Task: estimate the PBEsol result for K2AgAuS2 [P-6m2] (P-6m2 order with 50% unlike pairs).
Answer: energy relative to the P-6m2 ordering with 0% unlike pairs 3.731 meV atom⁻¹